DFT (PBEsol) predicts that HfSrB4C4 [No. 83] has a formation energy from the elements of -0.25 eV atom⁻¹.
PET-OMat-S (machine-learned potential) predicts that NaGeI3 [No. 160] has a formation energy from the elements of -0.74 eV atom⁻¹.
DFT (PBE) predicts that ordered In0.25Ga0.75As [No. 156] has a formation energy from the elements of -0.29 eV atom⁻¹.
revTPSS predicts that ordered CdTe0.75Se0.25 [No. 215] has a formation energy from the elements of -0.40 eV atom⁻¹.
DFT (PBEsol) predicts that Nb2SrBaO6 [No. 225] has a formation energy from the elements of -2.96 eV atom⁻¹.
SevenNet-0+D3(BJ) (machine-learned potential) predicts that Bi5SbSe6 [No. 156] has a formation energy from the elements of -0.33 eV atom⁻¹.
DFT (PBEsol) gives ScInAl2N4 [P1] (P1 order with 56% unlike pairs) (remark: doubtful: it includes the strain energy of another functional's geometry) a formation energy from the elements of -1.30 eV atom⁻¹.
r2SCAN meta-GGA predicts that NbMo3C2N2 [P3m1] has a formation energy from the elements of -0.45 eV atom⁻¹.
DFT-LDA predicts that MnCoNi2 [F-43m] (remark: doubtful: it includes the strain energy of another functional's geometry) has a formation energy from the elements of 0.23 eV atom⁻¹.
DFT (PBE) gives AgKCsSbCl6 [No. 131] (remark: doubtful: it includes the strain energy of another functional's geometry) a formation energy from the elements of -1.38 eV atom⁻¹.
r2SCAN meta-GGA gives ordered GaP0.6Sb0.4 [No. 160] a formation energy from the elements of -0.32 eV atom⁻¹.
r2SCAN meta-GGA gives RbZn2BO3F2 [R32] a formation energy from the elements of -2.38 eV atom⁻¹.
PBEsol+D3 gives cadmium metastannate [No. 155] (remark: doubtful: it includes the strain energy of another functional's geometry) a formation energy from the elements of -1.54 eV atom⁻¹.
r2SCAN+D3(BJ)-ATM gives NbTaSe5 [No. 1] a formation energy from the elements of -0.59 eV atom⁻¹.
DFT (PBE) gives CuLi4F5 [No. 166] a formation energy from the elements of -2.53 eV atom⁻¹.
PBE+D3(BJ) predicts that WTaS4 [No. 10] has a formation energy from the elements of -0.90 eV atom⁻¹.